At the RPBE level, C-decorated Σ7 (21-30)[0001] STGB of HCP Ru (solute coverage 1.64 atoms/nm²) (remark: the same calculation in r2SCAN missed its lab check) shows a min. E_seg, E(most stable segregation site) − E(most stable site in bulk Ru) of -1.13 eV.